Calculated properties

Q: What does Boltzmann equation in r2SCAN+U give for farringtonite-type cobaltous phosphate?
A: The coherence fraction κ_C/κ_L at room temperature (r2SCAN+U, BTE) is 8.82 % and the mean fractional linewidth ⟨Γ/ω⟩ at room temperature from the r2SCAN+U phonon Boltzmann equation is 2.17 %.

Q: What does r2SCAN+U give for monoclinic BaGa2O(AsO4)2 (space group #5)?
A: The ρ is 4.73 g/cm^3 and the decomposition energy (negative if stable) is 78 meV/atom.

Task: estimate the HSE06 result for rhombohedral LiTaTeO6 (space group #146).
Answer: theoretical min. direct gap 4.68 eV and theoretical E_gap with SO coupling 4.35 eV

Task: estimate the r²SCAN result for B20 cobalt monosilicide (space group #198).
Answer: luminous transmittance in daylight (10 nm film) 28 %, Q_LSP (−ε′/ε″) at 633 nm 0.00, reflectance (633 nm) 42 %, variation of reflectance R with polarisation at 633 nm 0 points and a* − b* -4.5

Task: estimate the HSE06 with spin-orbit coupling result for orthorhombic ScSbS3 (space group #62).
Answer: difference between the direct and fundamental band gaps (HSE06+SOC) 0.07 eV and HSE06 band gap reduction due to spin-orbit coupling 0.04 eV

Task: estimate the r²SCAN result for Zn2GeS4 (space group I-42m).
Answer: BTE-calculated LTC along the a axis at room temperature using r2SCAN 10.37 W/mK, κ_lat,b (300 K, BTE, r2SCAN) 10.37 W/mK, lattice thermal conductivity along the c axis at room temperature (BTE, r2SCAN) 16.82 W/mK, cutoff MFP giving half of the total lattice thermal conductivity at room temperature by the BTE with the r2SCAN meta-GGA 154.0 nm, isotope-pure κ_ph at room temperature, averaged over directions (BTE, r2SCAN) 13.10 W/mK and four-phonon contribution to the total scattering rate of heat-carrying phonons at room temperature (BTE, r2SCAN) 9.9 %

Task: estimate the HSE06 result for tetragonal MgZnSi2P4 (space group #82).
Answer: theoretical min. direct gap 2.02 eV, ρ 2.80 g/cm^3 and decomposition energy (negative if stable) 13 meV/atom

Task: estimate the r²SCAN result for orthorhombic K3AsSe4 (space group #62).
Answer: BTE-calculated LTC along the a axis at room temperature using r2SCAN 0.39 W/mK, κ_lat,b (300 K, BTE, r2SCAN) 0.43 W/mK, lattice thermal conductivity along the c axis at room temperature (BTE, r2SCAN) 0.30 W/mK, cutoff MFP giving half of the total lattice thermal conductivity at room temperature by the BTE with the r2SCAN meta-GGA 10.1 nm, isotope-pure κ_ph at room temperature, averaged over directions (BTE, r2SCAN) 0.38 W/mK and four-phonon contribution to the total scattering rate of heat-carrying phonons at room temperature (BTE, r2SCAN) 16.4 %

Q: What does r²SCAN give for tetragonal Lu5Ni2Sn (space group #140) (no spin)?
A: The theoretical band gap is 0.0 eV.

Q: What does HSE06 give for hexagonal CsCdP (space group #194)?
A: The cell volume per atom is 33 Å3/atom.

Task: estimate the Boltzmann equation in r2SCAN, with Li's mass set to 107.9 result for chalcopyrite lithium gallium ditelluride (space group #122) (temperature: 300, mass of: Li, mass: 107.9).
Answer: wave-like tunneling fraction of the lattice thermal conductivity at room temperature from the Boltzmann transport equation in r2SCAN with the mass of one element altered 2.95 %, four-phonon contribution to the total scattering rate of heat-carrying phonons at room temperature with one element's mass modified (BTE, r2SCAN) 13.4 %, κ-weighted median phonon MFP at room temperature with mass substitution on one element (Boltzmann transport, r2SCAN meta-GGA) 98.1 nm, lattice thermal conductivity along the a axis at room temperature from the Boltzmann transport equation in r2SCAN with the atomic mass of one element changed 2.56 W/mK, κ_L along b at room temperature (r2SCAN, phonon BTE, modified mass for one element) 2.56 W/mK and lattice thermal conductivity along the c axis at room temperature (BTE, r2SCAN, one element's mass modified) 3.11 W/mK

Task: estimate the r2SCANh result for tetragonal PbNi2V2O8 (lead nickel vanadate) (space group #110).
Answer: theoretical min. direct gap 3.77 eV, theoretical E_gap with SO coupling 3.74 eV, ρ 5.92 g/cm^3 and decomposition energy (negative if stable) -12 meV/atom

Task: estimate the perturbation theory (r2SCAN) result for Mg2CdSe3 (space group Cc).
Answer: high-frequency dielectric constant used as input to AMSET 4.8

Q: What does r²SCAN give for hexagonal TiAuAl (space group #194)?
A: The absorption length at 30.4 nm (TDDFT) is 10.3 nm, the absorption length at 58.4 nm (TDDFT) is 12.6 nm, the TDDFT reflectance at 30.4 nm is 1.42 % and the TDDFT reflectance at 58.4 nm is 6.7 %.

Q: What does strained cells' levels (r2SCAN, without spin-orbit coupling) give for monoclinic Ca4PBr5 (space group #12) (temperature: 300, bands: hse06, carriers: electrons, doping: 19)?
A: The deformation potential Ξ of the conduction band is 2.3 eV.

Q: What does r²SCAN give for monoclinic BaCuTe2(001) surface (space group #14) (remark: perhaps lowered by a distortion)?
A: The γ_surf is 0.2 J/m².